{"compound": "H/Si(110) at a coverage of one H on every top-layer Si atom", "system": "etch step (*Si)(*SiH)2Si• + F2(g) → (*Si)(*SiH)2SiF + F(g) (the dangling bond taking F from F2), 1.25 nm² cell", "method": "r2SCAN+rVV10", "remark": "its k-points omit Γ, so the gap may be too wide", "highest occupied level of the slab (before the step, relative to vacuum) [eV]": -5.07, "lowest unoccupied level of the slab (before the step, relative to vacuum) [eV]": -3.87}
{"compound": "clean monoclinic ZrO2(001)", "system": "ordered monolayer of the phosphonic acid C12H27O3P (R-PO(OH)2 → RPO3H* + H*, R = dodecyl, H* on a surface anion), 2.48 molecules per nm², 2 per cell", "method": "optB88-vdW on rev-vdW-DF2 geometries", "remark": "this kind of calculation missed its lab check; such changes were mostly too negative; the surface may rebuild to a lower form; protons moved, so the layer isn't quite the equation's product; includes a rearrangement of the surface", "change in work function on coating (the step in the vacuum level, with no band bending) [eV]": -1.73}
{"compound": "Ge(111), with one H on each top Ge atom, after adsorbing 6.4 H per nm²", "system": "removal of one surface atom as GeH4(g), 1.25 nm² cell", "method": "r2SCAN+rVV10", "remark": "not checked against measurements; a rebuilt layer, which a real surface needn't reach; an upper bound", "removal energy (at the easiest site found, with any ligands taken from the surface) [eV]": 0.84}
{"compound": "Ga2O3 in the amorphous phase", "system": "O atom (bonded to 3 Ga; 3.60 Å from the defect) at interstitial H (charge -1; as a hydroxyl; nearest metals Ga at 2.4 Å, Ga at 2.6 Å, Ga at 3.0 Å, Ga at 3.4 Å and Ga at 3.4 Å)", "method": "LAK on r2SCAN geometries", "remark": "such values missed their lab check; a learned potential made the glass; metals trap two of the electrons; includes a lasting rearrangement of the glass", "quadrupole coupling C_Q of ¹⁷O [MHz]": 5.99}